orthorhombic GeSi2O6 (Pbcn, orthorhombic) by r2SCAN+rVV10 => electron DOS mass 0.43 mₑ, DOS effective mass md* for holes 3.48 mₑ, minimum energy separation to the next conduction band for states near the CBM 0.75 eV, electron effective mass in the lightest direction 0.43 mₑ, electron effective mass in the heaviest direction 0.45 mₑ, energy separation between the CBM and the opposite-spin conduction band edge 0.00 eV
monoclinic IrCs20As3S16F8 (C2, monoclinic) by r2SCAN => formation energy per atom -1.59 eV per atom
hexagonal Pb2Hf4C3 (P-6m2, hexagonal) by r2SCAN => ρ 12.53 g/cm^3, signed distance to the hull of all other phases (positive above) 14 meV per atom, energy of cohesion 6.80 eV per atom, DOS(EF) 0.24 per eV per atom
hexagonal TaHfBa2O6(10-13) slab (P63/mmc, hexagonal) by r2SCAN (remark: may be polar) => surface energy γ 1.30 J/m^2
Ag4SiO4 (P42/n) by DD-r2SCANH with spin-orbit coupling => smallest vertical gap relative to the band gap Eg, both from DD-r2SCANH 0.50 eV
orthorhombic CaSrSi (Pnma, orthorhombic), start: r²SCAN by GW (G0W0 from r2SCAN) => computed energy band gap 0.97 eV
monoclinic ordered LiSrSb0.75As0.25 (Pm, monoclinic) by r2SCAN+rVV10 => volume 26.1 Å³ per atom
monoclinic Be16NiSi16As32 (P2, monoclinic) by r2SCAN => formation energy per atom -0.27 eV per atom
orthorhombic HfScSi2(110) slab (Amm2, orthorhombic) by r2SCAN => surface energy γ 1.51 J/m^2
PbSm2ZrO7 (Ama2), (110) surface by r2SCAN (remark: 4f levels left out) => VBM depth below vacuum 6.17 eV
hexagonal calcium polonide (P63/mmc, hexagonal) by HSE06 => volume 35.1 Å³ per atom
rhombohedral Zr11N12(0001) slab (R-3m, rhombohedral) by r2SCAN => electron work function 5.83 eV
TmNiC2 (Amm2) by r2SCAN => volume 11.6 Å³ per atom
orthorhombic AlZr3Ge2Si3 (Cmcm, orthorhombic) by r2SCAN => net magnetic moment μ 0.00 μ_B/atom
triclinic Ir2RuPdTe8(001) slab (P-1, triclinic) by r2SCAN+rVV10 => surface energy γ 0.71 J/m^2
cubic ThCa3N3 (Pm-3m, cubic) by r2SCAN+rVV10 => formation energy per atom -1.32 eV per atom